Q: What does r2SCAN give for Ca2MnIr2 [Immm]?
A: The site moments (Ir) is 0.19 μB.

Q: What does r2SCAN+U give for caesium manganate [Cc]?
A: The site moments (Mn) is 0.82 μB.